Relaxed structures from a DFT study of interstitial Li at the Si core of the Frank partial of vacancy type in SiC (P63mc)

They can include metastable forms and reference structures, such as a clean host or a free molecule. Learned potentials proposed many of the starting structures, and made any amorphous part.

The defect in the dipole's cell (C360LiSi360, net moment 1 μB), relaxed in r2SCAN:
721
Lattice="15.9459 -19.0004 0.0069 16.0182 19.0004 0.1043 0 0 12.3107" pbc="T T T"
Si 19.471 -8.435 0.047
C 14.194 -6.487 0.048
C 21.251 -8.997 0.051
C 19.478 -6.548 0.068
Si 15.979 -5.929 0.065
Si 21.231 -5.868 0.07
C 16.027 -4.059 0.098
C 21.245 -4.003 0.088
C 10.707 -3.707 0.065
Si 17.789 -3.437 0.102
Si 12.547 -3.335 0.099
C 17.867 -1.565 0.135
Si 16.128 -0.934 0.149
Si 21.335 -0.908 0.127
C 8.988 2.865 0.117
C 19.489 3.421 0.139
Si 21.249 3.982 0.129
Si 16.031 4.056 0.143
C 10.689 5.606 0.114
Si 7.118 5.747 0.065
C 21.277 5.846 0.101
C 16.01 5.931 0.117
Si 12.458 6.375 0.115
Si 17.772 6.569 0.109
C 7.127 7.655 0.064
C 12.468 8.255 0.095
C 17.769 8.463 0.088
Si 10.66 8.682 0.086
Si 15.993 9.077 0.089
C 10.663 10.566 0.067
C 12.689 -1.51 0.179
Si 10.978 -0.869 0.231
C 16.117 0.93 0.176
C 21.248 0.915 0.24
Si 19.524 1.549 0.186
Si 14.384 1.551 0.197
C 14.291 3.411 0.155
Si 10.733 3.746 0.15
C 11.04 0.919 0.288
Si 9.221 1.024 0.395
Si 6.356 0.231 1.223
C 4.494 -0.357 1.347
C 7.997 -3.317 1.406
C 2.63 -2.902 1.448
Si 4.459 -2.306 1.42
Si 0.795 0.325 1.433
C 16.786 -16.752 1.475
C 18.62 -14.2 1.521
C 13.237 -14.034 1.507
Si 15.035 -13.485 1.516
Si 20.408 -13.518 1.548
C 15.043 -11.568 1.544
C 9.732 -11.098 1.522
Si 13.287 -10.82 1.538
C 7.945 -8.387 1.503
Si 11.513 -8.146 1.539
C 6.165 -5.675 1.477
Si 7.97 -5.224 1.463
Si 24.165 -1.083 1.535
C 25.28 0.448 1.452
Si 27.216 0.576 1.485
C 6.35 2.286 1.479
Si 2.667 2.879 1.472
C 20.402 -11.588 1.574
Si 18.608 -10.996 1.562
C 18.597 -9.096 1.58
C 13.265 -8.929 1.555
C 23.924 -8.745 1.602
Si 16.828 -8.456 1.576
Si 22.116 -8.306 1.595
C 16.841 -6.568 1.601
C 22.115 -6.437 1.608
C 11.518 -6.264 1.556
Si 18.606 -5.937 1.61
Si 13.337 -5.831 1.589
Si 23.86 -5.712 1.601
C 18.641 -4.065 1.635
C 13.395 -3.982 1.634
C 23.831 -3.889 1.6
Si 15.179 -3.417 1.643
Si 20.389 -3.405 1.633
Si 9.816 -3.01 1.607
Si 25.472 -2.986 1.573
C 29.123 -2.942 1.57
C 30.897 -0.306 1.552
C 27.374 2.534 1.573
Si 29.197 3.034 1.583
Si 8.038 3.308 1.63
Si 23.878 3.794 1.586
C 8.03 5.219 1.617
C 23.935 5.644 1.598
Si 25.754 6.003 1.609
Si 9.777 6.098 1.644
Si 20.417 6.503 1.638
C 9.797 7.983 1.627
Si 7.982 8.375 1.605
C 15.123 8.424 1.632
C 20.419 8.388 1.62
Si 23.994 8.722 1.612
Si 13.329 8.941 1.629
Si 18.657 9.074 1.623
C 13.319 10.844 1.609
C 18.643 10.975 1.606
Si 11.51 11.3 1.604
Si 22.203 11.414 1.603
Si 16.86 11.631 1.605
C 11.494 13.223 1.595
C 16.843 13.555 1.586
Si 13.224 14.079 1.584
Si 18.641 14.172 1.579
Si 14.985 16.755 1.561
C 15.273 -1.553 1.687
C 20.481 -1.547 1.665
Si 13.547 -0.914 1.716
Si 18.722 -0.935 1.677
C 13.564 0.927 1.747
C 18.68 0.927 1.719
Si 16.949 1.562 1.713
C 11.678 3.322 1.701
C 16.892 3.439 1.684
C 22.094 3.353 1.67
Si 13.409 3.99 1.69
Si 18.641 4.054 1.676
C 13.371 5.842 1.658
C 18.641 5.931 1.65
Si 15.126 6.536 1.653
C 9.948 -1.179 1.799
Si 11.825 1.507 1.802
Si 22.166 1.498 1.803
C 8.762 -0.068 2.043
C 7.281 -0.56 2.61
Si 7.181 -2.51 2.9
Si 3.569 0.306 2.92
Si 24.446 1.283 2.935
C 14.045 -16.691 3.015
Si 15.879 -16.096 3.02
Si 8.846 -7.849 3.042
C 8.832 -5.949 3.019
Si 5.314 -4.948 3.009
C 5.346 -3.003 2.969
C 1.722 -0.324 2.961
C 3.588 2.238 3.002
Si 5.406 2.908 3.027
C 15.916 -14.172 3.051
Si 17.715 -13.555 3.064
Si 12.385 -13.294 3.05
C 17.718 -11.636 3.094
C 12.386 -11.382 3.073
Si 15.943 -10.968 3.088
Si 21.264 -10.885 3.121
Si 10.637 -10.568 3.063
C 15.935 -9.073 3.108
C 21.251 -8.996 3.129
C 10.6 -8.677 3.072
Si 14.177 -8.365 3.101
Si 19.471 -8.435 3.125
Si 24.798 -8.039 3.142
C 14.194 -6.487 3.126
C 19.478 -6.547 3.146
C 24.798 -6.163 3.14
Si 15.979 -5.929 3.143
Si 21.231 -5.866 3.149
Si 10.66 -5.571 3.094
Si 26.518 -5.262 3.139
C 10.707 -3.707 3.142
Si 22.978 -3.315 3.142
C 26.487 -3.303 3.133
Si 28.216 -2.373 3.115
C 23.141 -1.419 3.127
Li 26.073 -1.004 3.086
C 28.067 -0.259 3.077
Si 29.975 0.359 3.093
C 24.706 3.101 3.11
Si 26.543 3.33 3.123
C 5.384 4.872 3.079
C 26.606 5.25 3.145
Si 7.118 5.747 3.143
Si 23.076 6.325 3.145
C 7.127 7.655 3.142
C 23.078 8.202 3.149
C 10.662 10.567 3.144
C 21.304 10.845 3.144
C 15.975 10.981 3.148
Si 14.177 11.55 3.144
Si 19.54 11.585 3.142
C 14.15 13.492 3.128
C 19.529 13.506 3.122
Si 15.933 14.186 3.123
C 15.908 16.117 3.104
Si 17.733 16.751 3.09
C 16.027 -4.059 3.176
C 21.246 -4.001 3.167
Si 17.79 -3.437 3.18
Si 12.547 -3.335 3.177
C 17.868 -1.565 3.214
Si 16.128 -0.934 3.227
Si 21.336 -0.906 3.208
C 8.988 2.865 3.195
C 14.292 3.411 3.233
C 19.49 3.42 3.217
Si 10.733 3.746 3.228
Si 21.251 3.98 3.207
Si 16.031 4.056 3.221
C 10.688 5.606 3.191
C 21.278 5.845 3.178
C 16.01 5.931 3.195
Si 12.458 6.375 3.193
Si 17.772 6.569 3.186
C 12.468 8.255 3.172
C 17.769 8.463 3.166
Si 10.66 8.682 3.163
Si 21.322 8.953 3.156
Si 15.993 9.077 3.166
C 12.689 -1.51 3.257
Si 10.978 -0.869 3.308
C 16.118 0.93 3.255
C 21.251 0.916 3.314
Si 19.526 1.549 3.263
Si 14.385 1.551 3.275
C 11.04 0.919 3.366
Si 9.221 1.024 3.473
Si 6.356 0.231 4.301
C 4.494 -0.357 4.425
Si 7.97 -5.224 4.54
C 7.997 -3.317 4.484
C 2.63 -2.902 4.526
Si 4.459 -2.306 4.498
Si 0.796 0.325 4.511
C 25.291 0.443 4.498
Si 2.668 2.879 4.55
C 16.786 -16.752 4.553
C 18.62 -14.2 4.599
C 13.238 -14.034 4.585
Si 15.035 -13.485 4.595
Si 20.408 -13.518 4.625
C 15.044 -11.568 4.621
C 9.732 -11.098 4.599
Si 18.608 -10.996 4.639
Si 13.287 -10.82 4.616
C 13.265 -8.929 4.633
C 7.945 -8.387 4.58
Si 11.513 -8.146 4.617
C 11.518 -6.264 4.634
C 6.165 -5.675 4.555
C 30.899 -0.306 4.631
Si 27.227 0.576 4.641
C 6.35 2.286 4.557
Si 14.986 16.755 4.645
C 20.402 -11.588 4.651
C 18.597 -9.096 4.657
C 23.924 -8.745 4.679
Si 16.828 -8.456 4.654
Si 22.117 -8.306 4.673
C 16.842 -6.568 4.678
C 22.115 -6.437 4.686
Si 18.606 -5.937 4.688
Si 13.337 -5.831 4.667
Si 23.861 -5.712 4.682
C 18.642 -4.065 4.713
C 13.395 -3.982 4.711
C 23.834 -3.889 4.681
Si 15.179 -3.417 4.721
Si 20.389 -3.404 4.713
Si 9.816 -3.01 4.685
Si 25.474 -2.98 4.698
C 29.124 -2.942 4.664
C 20.484 -1.546 4.746
Si 24.168 -1.083 4.674
C 27.376 2.534 4.659
Si 29.198 3.035 4.665
Si 8.038 3.308 4.708
C 22.097 3.351 4.747
Si 23.88 3.795 4.665
C 8.03 5.219 4.694
C 23.935 5.644 4.676
C 13.371 5.842 4.736
C 18.641 5.93 4.728
Si 25.755 6.003 4.687
Si 9.777 6.098 4.722
Si 15.126 6.536 4.73
Si 20.418 6.503 4.715
C 9.797 7.983 4.705
Si 7.982 8.375 4.683
C 15.123 8.424 4.709
C 20.419 8.388 4.698
Si 23.994 8.722 4.689
Si 13.329 8.941 4.707
Si 18.657 9.074 4.701
C 13.319 10.844 4.687
C 18.643 10.975 4.684
Si 11.51 11.301 4.681
Si 22.203 11.414 4.68
Si 16.86 11.631 4.683
C 11.494 13.223 4.669
C 16.843 13.555 4.665
Si 13.224 14.079 4.668
Si 18.641 14.173 4.657
C 15.273 -1.553 4.765
Si 13.547 -0.914 4.794
Si 18.724 -0.935 4.756
C 13.564 0.927 4.825
C 18.685 0.927 4.798
Si 16.952 1.562 4.791
C 11.678 3.322 4.779
C 16.894 3.439 4.762
Si 13.409 3.99 4.768
Si 18.642 4.053 4.753
C 9.948 -1.179 4.877
Si 11.825 1.507 4.879
Si 22.178 1.495 4.877
C 8.762 -0.069 5.121
C 7.281 -0.56 5.688
C 5.346 -3.003 6.047
Si 7.18 -2.51 5.978
C 1.722 -0.324 6.039
Si 3.569 0.306 5.998
Si 24.481 1.26 6.004
C 14.048 -16.689 6.094
Si 15.879 -16.095 6.098
C 15.917 -14.171 6.129
Si 17.715 -13.555 6.142
Si 12.384 -13.295 6.129
Si 10.637 -10.568 6.141
C 10.6 -8.677 6.15
Si 8.846 -7.849 6.119
C 8.832 -5.949 6.097
Si 5.314 -4.948 6.087
C 3.588 2.238 6.08
Si 5.406 2.908 6.105
C 17.718 -11.636 6.171
C 12.385 -11.382 6.15
Si 15.943 -10.968 6.166
Si 21.264 -10.885 6.199
C 15.935 -9.073 6.186
C 21.252 -8.996 6.206
Si 14.177 -8.365 6.178
Si 19.472 -8.435 6.203
Si 24.798 -8.04 6.22
C 14.194 -6.487 6.204
C 19.478 -6.548 6.224
C 24.799 -6.167 6.218
Si 15.979 -5.929 6.22
Si 21.231 -5.867 6.228
Si 10.66 -5.571 6.172
Si 26.52 -5.266 6.219
C 21.246 -4.003 6.246
C 10.707 -3.707 6.22
Si 22.98 -3.322 6.228
C 26.491 -3.331 6.215
Si 28.163 -2.328 6.195
C 23.14 -1.429 6.221
C 28.086 -0.261 6.16
Si 29.976 0.36 6.175
C 24.706 3.089 6.183
Si 26.544 3.33 6.208
C 5.384 4.872 6.157
C 26.605 5.25 6.224
Si 7.118 5.747 6.221
Si 23.076 6.325 6.223
C 7.127 7.655 6.219
C 23.078 8.202 6.227
C 17.769 8.462 6.243
Si 10.66 8.682 6.241
Si 21.322 8.953 6.233
Si 15.993 9.077 6.244
C 10.663 10.566 6.221
C 21.304 10.845 6.221
C 15.975 10.981 6.225
Si 14.177 11.55 6.224
Si 19.54 11.585 6.219
C 14.15 13.492 6.208
C 19.529 13.506 6.199
Si 15.933 14.186 6.201
C 15.908 16.117 6.184
Si 17.733 16.751 6.169
C 16.027 -4.059 6.254
Si 17.79 -3.437 6.258
Si 12.546 -3.335 6.254
C 17.867 -1.565 6.291
C 12.688 -1.51 6.335
Si 16.128 -0.934 6.305
Si 21.341 -0.908 6.292
C 16.119 0.93 6.332
Si 19.534 1.548 6.342
C 8.988 2.865 6.273
C 14.292 3.411 6.311
C 19.492 3.42 6.294
Si 10.733 3.746 6.306
Si 21.252 3.979 6.284
Si 16.032 4.056 6.298
C 10.688 5.606 6.269
C 21.278 5.845 6.255
C 16.01 5.93 6.272
Si 12.458 6.375 6.271
Si 17.772 6.569 6.264
C 12.468 8.255 6.25
Si 10.978 -0.869 6.386
C 11.04 0.919 6.444
C 21.266 0.917 6.395
Si 14.385 1.551 6.353
Si 9.221 1.024 6.55
Si 6.356 0.231 7.378
C 4.494 -0.357 7.503
C 16.787 -16.752 7.631
C 6.165 -5.675 7.633
Si 7.97 -5.224 7.618
C 7.997 -3.317 7.562
C 2.63 -2.902 7.604
Si 4.459 -2.306 7.576
Si 0.795 0.325 7.59
C 25.282 0.456 7.581
C 6.35 2.286 7.635
Si 2.667 2.879 7.627
C 18.62 -14.2 7.677
C 13.237 -14.036 7.662
Si 15.034 -13.486 7.672
Si 20.408 -13.518 7.703
C 15.043 -11.569 7.699
C 20.402 -11.588 7.729
C 9.732 -11.098 7.677
Si 18.608 -10.996 7.717
Si 13.286 -10.821 7.694
C 18.597 -9.096 7.735
C 13.265 -8.929 7.71
Si 16.828 -8.456 7.731
C 7.945 -8.387 7.658
Si 11.513 -8.146 7.695
C 11.518 -6.264 7.711
Si 13.337 -5.831 7.745
C 29.112 -2.932 7.733
Si 24.225 -1.091 7.727
C 30.903 -0.305 7.71
Si 27.195 0.532 7.683
C 27.372 2.523 7.734
Si 29.191 3.029 7.742
Si 23.88 3.791 7.742
C 11.496 13.216 7.749
C 16.843 13.555 7.743
Si 13.219 14.088 7.743
Si 18.641 14.173 7.734
Si 14.976 16.757 7.72
C 23.925 -8.747 7.756
Si 22.117 -8.307 7.75
C 16.842 -6.568 7.756
C 22.116 -6.439 7.763
Si 18.607 -5.937 7.765
Si 23.863 -5.712 7.759
C 18.641 -4.065 7.791
C 13.395 -3.982 7.789
C 23.841 -3.893 7.759
Si 15.179 -3.417 7.798
Si 20.39 -3.404 7.792
Si 9.816 -3.01 7.763
Si 25.49 -2.97 7.758
C 15.273 -1.554 7.842
C 20.482 -1.546 7.824
Si 18.724 -0.935 7.833
Si 8.038 3.308 7.786
C 16.894 3.439 7.839
C 22.095 3.354 7.827
Si 13.409 3.99 7.845
Si 18.642 4.053 7.831
C 8.03 5.219 7.772
C 23.935 5.642 7.752
C 13.371 5.842 7.813
C 18.642 5.93 7.805
Si 25.754 6.003 7.765
Si 9.777 6.098 7.799
Si 15.126 6.536 7.808
Si 20.418 6.503 7.793
C 9.797 7.983 7.782
Si 7.982 8.374 7.76
C 15.124 8.423 7.787
C 20.419 8.388 7.775
Si 23.994 8.722 7.767
Si 13.33 8.941 7.785
Si 18.657 9.074 7.778
C 13.319 10.842 7.765
C 18.643 10.975 7.762
Si 11.511 11.299 7.759
Si 22.203 11.414 7.758
Si 16.86 11.632 7.761
Si 13.547 -0.914 7.871
C 13.563 0.927 7.902
C 18.687 0.927 7.874
Si 16.953 1.562 7.868
C 11.678 3.322 7.856
C 9.948 -1.179 7.954
Si 11.825 1.507 7.957
Si 22.175 1.5 7.971
C 8.762 -0.069 8.199
C 7.281 -0.56 8.765
C 5.346 -3.003 9.125
Si 7.181 -2.51 9.056
C 1.723 -0.324 9.117
Si 3.569 0.306 9.076
Si 24.47 1.269 9.074
C 14.046 -16.691 9.171
Si 15.877 -16.097 9.175
C 15.916 -14.172 9.206
Si 17.715 -13.555 9.219
Si 12.383 -13.296 9.206
C 17.718 -11.636 9.249
C 12.385 -11.382 9.228
Si 15.943 -10.968 9.243
Si 10.637 -10.569 9.219
C 10.6 -8.677 9.227
Si 8.846 -7.849 9.197
C 8.832 -5.949 9.175
Si 10.66 -5.571 9.25
Si 5.314 -4.948 9.164
C 28.072 -0.27 9.23
Si 29.966 0.357 9.248
C 3.589 2.238 9.157
Si 5.406 2.908 9.182
C 5.384 4.872 9.235
Si 17.731 16.751 9.245
Si 21.265 -10.885 9.276
C 15.935 -9.073 9.263
C 21.252 -8.997 9.284
Si 14.177 -8.365 9.256
Si 19.472 -8.435 9.28
Si 24.799 -8.041 9.297
C 14.194 -6.487 9.281
C 19.479 -6.547 9.301
C 24.8 -6.17 9.296
Si 15.979 -5.929 9.298
Si 21.233 -5.866 9.305
Si 26.52 -5.265 9.294
C 16.026 -4.059 9.331
C 21.249 -4.001 9.322
C 10.707 -3.707 9.298
Si 17.789 -3.437 9.335
Si 12.546 -3.335 9.332
Si 22.985 -3.315 9.296
C 26.492 -3.335 9.29
Si 28.159 -2.328 9.27
C 23.149 -1.422 9.28
C 24.704 3.094 9.264
Si 26.544 3.325 9.279
C 26.605 5.249 9.3
C 10.689 5.606 9.346
Si 7.118 5.747 9.298
C 21.277 5.846 9.333
C 16.01 5.93 9.35
Si 23.076 6.323 9.3
Si 12.458 6.375 9.348
Si 17.772 6.569 9.341
C 7.127 7.655 9.297
C 23.078 8.201 9.305
C 12.468 8.254 9.328
C 17.769 8.463 9.321
Si 10.661 8.681 9.319
Si 21.323 8.952 9.311
Si 15.993 9.077 9.322
C 10.664 10.564 9.299
C 21.305 10.845 9.299
C 15.975 10.981 9.303
Si 14.176 11.552 9.3
Si 19.54 11.584 9.297
C 14.148 13.495 9.284
C 19.529 13.506 9.277
Si 15.931 14.187 9.278
C 15.905 16.117 9.26
C 17.866 -1.565 9.368
C 12.688 -1.51 9.412
Si 16.127 -0.934 9.382
Si 21.349 -0.908 9.365
C 16.118 0.93 9.408
Si 19.53 1.548 9.421
Si 14.385 1.551 9.429
C 8.988 2.865 9.35
C 14.292 3.411 9.388
C 19.49 3.42 9.373
Si 10.733 3.746 9.383
Si 21.251 3.981 9.363
Si 16.031 4.056 9.376
Si 10.978 -0.869 9.463
C 11.04 0.919 9.521
C 21.257 0.916 9.477
Si 9.221 1.024 9.628
Si 6.356 0.231 10.456
C 7.997 -3.317 10.639
C 4.494 -0.357 10.581
C 16.786 -16.752 10.708
C 13.236 -14.036 10.74
Si 15.033 -13.487 10.749
C 7.945 -8.387 10.736
C 6.165 -5.675 10.71
Si 7.97 -5.224 10.696
C 2.63 -2.902 10.681
Si 4.459 -2.306 10.653
Si 0.794 0.325 10.666
C 25.271 0.46 10.662
Si 27.188 0.533 10.747
C 6.35 2.286 10.712
Si 2.667 2.879 10.705
C 18.62 -14.2 10.754
Si 20.408 -13.518 10.781
C 15.043 -11.569 10.777
C 20.402 -11.588 10.807
C 9.731 -11.098 10.754
Si 18.608 -10.996 10.794
Si 13.286 -10.821 10.771
C 18.597 -9.097 10.813
C 13.265 -8.929 10.788
C 23.924 -8.747 10.834
Si 16.828 -8.456 10.809
Si 22.117 -8.307 10.828
Si 11.513 -8.146 10.772
C 16.841 -6.568 10.833
C 22.116 -6.439 10.841
C 11.518 -6.264 10.789
Si 18.606 -5.937 10.842
Si 13.337 -5.831 10.822
Si 23.863 -5.712 10.834
C 23.841 -3.893 10.834
Si 9.816 -3.01 10.84
Si 25.489 -2.969 10.826
C 29.111 -2.932 10.812
Si 24.222 -1.09 10.787
C 30.901 -0.305 10.785
C 27.371 2.523 10.809
Si 29.19 3.028 10.817
Si 23.879 3.79 10.821
C 8.03 5.219 10.85
C 23.935 5.641 10.831
Si 25.754 6.003 10.841
Si 7.982 8.374 10.838
Si 23.994 8.721 10.844
C 13.32 10.842 10.842
C 18.643 10.975 10.839
Si 11.511 11.299 10.836
Si 22.203 11.414 10.836
Si 16.86 11.632 10.838
C 11.496 13.216 10.826
C 16.843 13.555 10.819
Si 13.219 14.088 10.82
Si 18.641 14.173 10.812
Si 14.976 16.756 10.796
C 18.641 -4.065 10.868
C 13.395 -3.982 10.867
Si 15.179 -3.417 10.876
Si 20.388 -3.405 10.865
C 15.273 -1.553 10.92
C 20.48 -1.547 10.897
Si 13.547 -0.914 10.949
Si 18.722 -0.935 10.909
Si 16.95 1.562 10.945
Si 8.038 3.308 10.864
C 11.678 3.322 10.934
C 16.893 3.439 10.917
C 22.093 3.354 10.905
Si 13.409 3.99 10.923
Si 18.641 4.053 10.909
C 13.371 5.842 10.891
C 18.641 5.931 10.883
Si 9.777 6.098 10.877
Si 15.126 6.536 10.885
Si 20.417 6.503 10.871
C 9.797 7.983 10.86
C 15.124 8.423 10.865
C 20.419 8.388 10.853
Si 13.33 8.94 10.862
Si 18.657 9.075 10.856
C 9.948 -1.179 11.032
C 13.563 0.927 10.979
C 18.681 0.927 10.952
Si 11.825 1.507 11.034
Si 22.167 1.5 11.048
C 8.762 -0.069 11.276
C 7.281 -0.56 11.843
Si 7.18 -2.51 12.133
C 14.047 -16.689 12.247
Si 5.314 -4.948 12.242
C 5.346 -3.003 12.202
C 1.721 -0.325 12.194
Si 3.569 0.306 12.154
Si 24.458 1.265 12.16
C 3.588 2.238 12.235
Si 15.878 -16.096 12.252
C 15.916 -14.171 12.284
Si 17.715 -13.555 12.297
Si 12.384 -13.295 12.282
C 17.718 -11.636 12.326
C 12.385 -11.382 12.306
Si 15.943 -10.968 12.321
Si 10.637 -10.569 12.296
C 15.935 -9.073 12.341
C 10.6 -8.677 12.305
Si 14.177 -8.365 12.334
Si 8.846 -7.85 12.275
C 8.832 -5.95 12.252
Si 10.66 -5.571 12.327
Si 28.161 -2.328 12.345
C 23.135 -1.427 12.34
C 28.077 -0.262 12.301
Si 29.972 0.36 12.321
Si 5.406 2.908 12.26
C 24.705 3.09 12.345
Si 26.542 3.33 12.349
C 5.384 4.872 12.312
C 15.908 16.116 12.335
Si 17.732 16.751 12.322
Si 21.264 -10.885 12.354
Si 24.798 -8.04 12.375
C 24.799 -6.167 12.374
Si 26.52 -5.267 12.368
Si 22.977 -3.32 12.365
C 26.49 -3.332 12.363
C 26.604 5.25 12.377
Si 23.076 6.325 12.378
C 23.078 8.202 12.382
Si 21.322 8.953 12.389
C 21.304 10.845 12.377
C 15.975 10.981 12.38
Si 14.177 11.55 12.376
Si 19.54 11.585 12.375
C 14.15 13.492 12.359
C 19.529 13.506 12.355
Si 15.932 14.186 12.355
